According to DFT (r2SCAN), NiAs-type CuSn has a minimum over directions of the r2SCAN phonon-limited resistivity ρ at 300 K of 5.44 μΩ·cm, a r2SCAN electrical resistivity anisotropy ratio (max/min) of 1.33, a ρ_ph(77 K) from Ziman's formula with r2SCAN of 1.16 μΩ·cm, a r2SCAN relative temperature coefficient of the electron-phonon resistivity, d(ln ρ)/dT, at 300 K of 0.348 % per K, a Drude relaxation time at 300 K (r2SCAN) of 12.1 fs and a ħω_p (r²SCAN) of 8.26 eV. According to DFT (r2SCAN), La3YSb2 (P-4m2) has a minimum over directions of the r2SCAN phonon-limited resistivity ρ at 300 K of 97.68 μΩ·cm, a r2SCAN electrical resistivity anisotropy ratio (max/min) of 3.06, a ρ_ph(77 K) from Ziman's formula with r2SCAN of 26.79 μΩ·cm, a r2SCAN relative temperature coefficient of the electron-phonon resistivity, d(ln ρ)/dT, at 300 K of 0.343 % per K, a Drude relaxation time at 300 K (r2SCAN) of 6.4 fs and a ħω_p (r²SCAN) of 2.46 eV. According to DFT (r2SCAN), MAX-phase Zr2InN has a minimum over directions of the r2SCAN phonon-limited resistivity ρ at 300 K of 30.50 μΩ·cm. According to DFT (r2SCAN), rhodium monotelluride (P6_3/mmc) has a minimum over directions of the r2SCAN phonon-limited resistivity ρ at 300 K of 21.70 μΩ·cm.